Computed values

Within PBEsol ΔSCF on HSE06 geometries, a Si atom (bonded to 1 N at 1.72 Å and 3 Si at 2.34 to 2.42 Å; bonded to the added N; 0.7 Å into the Si from the interface) at a Si dangling bond (backed by three Si, a model of the Pb1 centre) with added NH2 (charge 0; 0.6 Å into the amorphous SiO2 from the interface) in a stack of SiO₂-covered Si(001) (remark: atoms' shifts narrowly missed their lab check; one small model of the interface; the frozen core made Si's shifts 12% too large in test molecules) is found to have a Si 2p BE shift (zero at the mean line inside defect-free Si) of 0.39 eV, an initial-state (IS) core-level shift ΔEIS of Si 2p, with the mean binding energy inside the defect-free silicon taken as zero of -0.02 eV and a Si 2p final-state shift, referenced to the mean peak position in the interior of the pristine Si of 0.41 eV.